## clean TiN(100), reaction Ru(dmbd)(CO)3 → Ru(dmbd)(CO)2* + CO* (Ru(dmbd)(CO)3 = tricarbonyl(2,3-dimethylbutadiene)ruthenium) at a full inhibitor layer of acetic acid (bound by AcOH → C2H3O2* + ½ H2; 5.6 per nm²), 1.78 nm² cell
r2SCAN+rVV10 results
remark: not checked against measurements; from a constrained structure, not a true saddle
transition-state energy referenced to the reactants at infinite separation: 2.86 eV
transition-state energy difference between the inhibited and uninhibited surfaces (inhibited − uninhibited, each at its best site): 3.85 eV